Calculated properties

Task: estimate the optB86b-vdW result for HfZr2N3 (Cm, #8).
Answer: density of electronic states g(E) within roughly 0.4 eV on either side of the Fermi level 0.261 states/eV per atom